Calculated properties

- (21-30) grain boundary in Ru with S substituted at both the large- and small-volume sites: PET-MAD (a learned potential) segregation energy per point defect -1.13 eV, grain boundary energy 0.316 J/m2, excess volume Vex 1.12 angstrom
- Σ27(115) grain boundary in Cu with S for its tight atom, in a 2-fold cell: PET-MAD (a learned potential) segregation energy per point defect -0.264 eV, excess volume Vex 0.586 angstrom
- second structural variant of the Σ5(310) copper grain boundary with carbon occupying interstice 1: PET-MAD (a learned potential) segregation energy per point defect -0.789 eV, grain boundary energy 0.657 J/m2, excess volume Vex 0.393 angstrom